MoS₂, Mo primary knock-on atom (PKA), 2H, bonded to 6 S, 150-atom periodic cell, 0 K, lattice optimised with r2SCAN+rVV10, four-index PKA direction [0.69 0.31 -1 -0.51], 31° from the closest bond, path 1.2 Å from the S atom lying 2.1 Å ahead | r²SCAN molecular dynamics | greatest kinetic energy of any other atom (after a recoil of 24.8 eV): 6.7 eV
AlAs (F-43m, no. 216), As primary knock-on atom (PKA), PKA bonded to 4 Al, 144-atom supercell, T = 0 K, recoil about 3° off [111] and 68° from the direction to a bonded neighbor, impact parameter 2.1 Å with the Al atom 4.2 Å ahead | r²SCAN molecular dynamics | greatest kinetic energy of any other atom (after a recoil of 15.7 eV): 1.9 eV | greatest kinetic energy of any other atom (after a recoil of 17.2 eV): 0.6 eV
BN (F-43m, no. 216), N primary knock-on atom (PKA), PKA bonded to 4 B, 184-atom supercell, T = 0 K, recoil about 3° off [111] and 68° from the direction to a bonded neighbor, impact parameter 0.2 Å with the B atom 4.7 Å ahead | r²SCAN molecular dynamics | greatest kinetic energy of any other atom (after a recoil of 11.9 eV): 0.6 eV | greatest kinetic energy of any other atom (after a recoil of 14.3 eV): 0.8 eV | greatest kinetic energy of any other atom (after a recoil of 17.2 eV): 0.9 eV | greatest kinetic energy of any other atom (after a recoil of 20.6 eV): 1.2 eV | greatest kinetic energy of any other atom (after a recoil of 24.8 eV): 1.4 eV | greatest kinetic energy of any other atom (after a recoil of 29.7 eV): 3.4 eV
AlF3, recoiling Al atom, α-AlF3 structure, bonded to 6 F, 176-atom cell at 0 K, kicked along [-0.28 1 -0.72 -0.28], 24° from pointing at a bonded neighbour, on a line that passes 0.8 Å from the F atom 1.6 Å ahead | r²SCAN molecular dynamics | greatest kinetic energy of any other atom (after a recoil of 42.8 eV): 13.8 eV | greatest kinetic energy of any other atom (after a recoil of 51.4 eV): 16.1 eV | greatest kinetic energy of any other atom (after a recoil of 61.6 eV): 18.5 eV | greatest kinetic energy of any other atom (after a recoil of 67.5 eV): 19.9 eV | greatest kinetic energy of any other atom (after a recoil of 74 eV): 21.1 eV